DFT results

Crystal; Space group; Case; Method; Calculated largest spacing between adjacent energy levels near the Fermi level [eV]; Calculated occupied-unoccupied gap [eV]; measured
ordered Mg0.5Zn0.5O; Pmma; -; B3PW91; 4.582; 4.582; Mg0.5Zn0.5O (alloy): band gap 4.5 eV (film)
černýite (copper cadmium tin sulphide); -; bismuth on the cadmium site, site fraction 1/4; HSE06; 1.048; 0.000; undoped Cu2CdSnS4 (I-42m): band gap 1.37 eV